r²SCAN run on NaAuI3 [C2/m] finished: lattice parameter along the a axis = 12.11 Å, cell parameter along the b axis = 8.285 Å, lattice parameter c = 7.965 Å, calculated density = 5.346 g cm⁻³, average distance from each atom to its closest neighbor = 2.751 Å, conventional-cell β = 111.0 deg
r²SCAN run on Ti2GaC MAX phase, Li incorporated on the Ga sublattice, 1 in every 8 substituted finished: lattice parameter along the a axis = 3.064 Å, lattice parameter c = 13.48 Å, average nearest-neighbor distance at the 12-coordinate dopant site = 2.975 Å, lattice volume change on a per-atom basis = 0.687 %